formula; symmetry; theory; remark; maximum atomic magnetic moment μ_max [μ_B]; saturation magnetization [T]; energy gain of the FM state over the most stable alternative spin configuration [meV per magnetic atom]
Li7Nb8O24; P1; r2SCAN; the magnetic order is undecided; 0.72; 0.03; 0.0
Co2AlRh3S8; P4332; r²SCAN+rVV10; -; 2.18; 0.00; -63
GdCuO2; R-3m; HSE06; -; 6.88; 0.00; -3
Pb7Mn2Si6O21; R-3; r2SCAN; -; 4.33; 0.00; -5